## bare Cu(111) slab, tetrakis(dimethylamido)hafnium adsorbed on a full inhibitor layer of thiophene (bound by thiophene → C4H3S* + ½ H2; 4.7 per nm²), less one molecule per cell,, 1.48 nm² supercell, gas pressure 10 Pa
transition-state theory on rev-vdW-DF2//r2SCAN+rVV10 results
remark: not checked against measurements; with estimated vibrations
log10 θeq of the intact molecule at 250 °C, neglecting reactions: -9.4

## bare Ru(0001) slab, (cyclopentadienyl)tris(dimethylamido)hafnium adsorbed on a full inhibitor layer of 1,2,4-triazole (bound by triazole → C2H3N3*; 3.8 per nm²), 1.57 nm² supercell, gas pressure 10 Pa
transition-state theory on r2SCAN+rVV10 results
remark: not checked against measurements; with estimated vibrations
log10 θeq of the intact molecule at 250 °C, neglecting reactions: -6.7

## bare W(110) slab, MoCl5 adsorbed on a full inhibitor layer of (dimethylamino)dimethyl(octyl)silane (bound by SiMe2(nOct)(NMe2) → SiC11H26N* + CH3*; 1.3 per nm²), less one molecule per cell,, 1.48 nm² supercell, gas pressure 10 Pa
transition-state theory on r2SCAN+rVV10 results
remark: not checked against measurements; the inhibitors move aside, over an unknown barrier; with estimated vibrations
log10 θeq of the intact molecule at 400 °C, neglecting reactions: 0.0

## Cu2O(100) surface bearing 5.6 bridging OH groups per nm², representing the native oxide of copper, tetrakis(dimethylamido)hafnium adsorbed on a full inhibitor layer of butylphosphonic acid (bound by BuPO3H2 + OH* → PC4H10O3* + H2O; 5.6 per nm²), 1.43 nm² supercell, gas pressure 10 Pa
transition-state theory on rev-vdW-DF2//r2SCAN+rVV10 results
remark: not checked against measurements; with estimated vibrations
log10 θeq of the intact molecule at 250 °C, neglecting reactions: -11.4

## bare Mo(110) slab, Mo(CO)6 adsorbed on a full inhibitor layer of 1-octanethiol (bound by OctSH → C8H17S* + ½ H2; 5.9 per nm²), less one molecule per cell,, 1.54 nm² supercell, gas pressure 10 Pa
transition-state theory on optB88-vdW//r2SCAN+rVV10 results
remark: not checked against measurements; the reference layer relaxed to a lower form; with estimated vibrations
log10 θeq of the intact molecule at 250 °C, neglecting reactions: -8.8

## amorphous HfO2 with 6.7 OH per nm², tetrakis(dimethylamido)hafnium adsorbed on a full inhibitor layer of methanethiol (bound by MeSH + OH* → CH3S* + H2O; 3.3 per nm²), 1.19 nm² cell, gas at 10 Pa
transition-state theory on rev-vdW-DF2//r2SCAN+rVV10 results
remark: not checked against measurements; one patch of a glass that a learned potential made; with estimated vibrations
log10 θeq of the intact molecule at 250 °C, neglecting reactions: -14.4

## amorphous SiO2 surface with an OH density of 4.1 nm⁻², MoOF4 adsorbed on a full inhibitor layer of acetic acid (bound by AcOH + OH* → C2H3O2* + H2O; 3.4 per nm²), 1.45 nm² supercell, gas pressure 10 Pa
transition-state theory on ωB97M-V//r2SCAN+rVV10 results
remark: not checked against measurements; one patch of a glass that a learned potential made; the slab has a lower form; with estimated vibrations
log10 θeq of the intact molecule at 400 °C, neglecting reactions: -5.6

## amorphous Si3N4 with 4.3 NH2 and 4.3 NH per nm², MoO2Cl2 adsorbed on a full inhibitor layer of butanoic acid (bound by nPrCOOH + NH2* → C4H7O2* + NH3; 4.3 per nm²), less one molecule per cell,, 1.16 nm² cell, gas at 10 Pa
transition-state theory on optB88-vdW//r2SCAN+rVV10 results
remark: not checked against measurements; one patch of a glass that a learned potential made; the slab has a lower form; with estimated vibrations
log10 θeq of the intact molecule at 400 °C, neglecting reactions: -7.0

## bare TiN(100) surface, HfCl4 adsorbed on a full inhibitor layer of 3-hexyne (bound by hexyne → C6H9* + ½ H2; 2.8 per nm²), less one molecule per cell,, 1.78 nm² supercell, gas pressure 10 Pa
transition-state theory on r2SCAN+rVV10 results
remark: not checked against measurements; its electronic state is in doubt; with estimated vibrations
log10 θeq of the intact molecule at 250 °C, neglecting reactions: 0.0

## amorphous Al2O3 surface with an OH density of 7.2 nm⁻², MoO2Cl2 adsorbed on a full inhibitor layer of hexafluoroacetylacetone (enol) (bound by Hhfac + OH* → C5HO2F6* + H2O; 2.7 per nm²), less one molecule per cell,, 1.11 nm² supercell, gas pressure 10 Pa
transition-state theory on HSE06-D3(BJ)//r2SCAN+rVV10 results
remark: not checked against measurements; one patch of a glass that a learned potential made; the slab has a lower form; with estimated vibrations
log10 θeq of the intact molecule at 400 °C, neglecting reactions: -11.1

## OH-terminated 4H-SiC(0001) (one OH per surface Si atom), butanethiol adsorbed, 0.98 nm² supercell, gas pressure 10 Pa
transition-state theory on optB88-vdW//r2SCAN+rVV10 results
remark: not checked against measurements; on the hexagonally stacked one of this polytype's two terraces
log10 θeq of the intact molecule at 250 °C, neglecting reactions: -7.7

## hydroxylated monoclinic ZrO2(-111), with 4.5 bridging OH per nm², H2 adsorbed on a full inhibitor layer of butylphosphonic acid (bound by BuPO3H2 + OH* → PC4H10O3* + H2O; 4.5 per nm²), 1.33 nm² cell, gas at 10 Pa
transition-state theory on HSE06-D3(BJ)//r2SCAN+rVV10 results
remark: r2SCAN+rVV10 missed its lab check on layers' densities and losses; the reference surface relaxed to a lower form
log10 θeq of the intact molecule at 250 °C, neglecting reactions: -6.6

## amorphous TiO2 with 4.1 OH per nm², tricarbonyl(trimethylenemethane)ruthenium adsorbed on a full inhibitor layer of acetylacetone (enol) (bound by Hacac + OH* → C5H7O2* + H2O; 2.0 per nm²), 1.46 nm² cell, gas at 10 Pa
transition-state theory on HSE06-D3(BJ)//r2SCAN+rVV10 results
remark: not checked against measurements; one patch of a glass that a learned potential made; with estimated vibrations
log10 θeq of the intact molecule at 250 °C, neglecting reactions: -5.5

## bare C54-TiSi2(001) slab, H2O adsorbed on a full inhibitor layer of (dimethylamino)trimethylsilane (bound by SiMe3(NMe2) → SiC3H9* + C2H6N*; 1.3 per nm²), 1.57 nm² supercell, gas pressure 10 Pa
transition-state theory on rev-vdW-DF2//r2SCAN+rVV10 results
remark: r2SCAN+rVV10 missed its lab check on layers' densities and losses; the slab has a lower form
log10 θeq of the intact molecule at 250 °C, neglecting reactions: -5.6

## a-MoO3 surface (4.1 OH nm⁻²) representing the native oxide of molybdenum, tricarbonyl(1,3-cyclohexadiene)ruthenium adsorbed, 1.46 nm² supercell, gas pressure 10 Pa
transition-state theory on optB88-vdW//r2SCAN+rVV10 results
remark: not checked against measurements; an electron probably moves on adsorption; one patch of a glass that a learned potential made
log10 θeq of the intact molecule at 250 °C, neglecting reactions: -3.3

## H-terminated Si(100)-(2×1), one H per surface dimer atom, HfCl4 adsorbed on a full inhibitor layer of butylphosphonic acid (bound by BuPO3H2 + H* → PC4H10O3* + H2; 5.1 per nm²), less one molecule per cell,, 1.18 nm² supercell, gas pressure 10 Pa
transition-state theory on ωB97M-V//r2SCAN+rVV10 results
remark: not checked against measurements; with estimated vibrations
log10 θeq of the intact molecule at 250 °C, neglecting reactions: -0.6